DFT results

1. Cu2AgTl2F7 in I4/mmm: r2SCAN+U formation energy from the elements -1.77 eV/atom
2. InFeLa4 in Immm: r²SCAN atomic volume 30.4 A^3/atom